First-principles data

TaMnFeSn in F-43m, (110) surface, 8.6 Å film by GGA-PBEsol (remark: doubtful) → E_vac − E_F 4.6 eV
AlB₂N₂P (100) in I4̄m2, 7.4-Å-thick slab by GGA-PBEsol → E_vac − E_F 4.3 eV
LaYSeS in R3m, (11-20) surface, 16.1 Å film by rVV10 → E_vac − E_F 2.9 eV
aluminum (0001) in R3̄m, 14.0-Å-thick slab by GGA-PBEsol → E_vac − E_F 4.1 eV [experiment: Al (Fm-3m): work function = 4.25 eV (clean surface in vacuum)]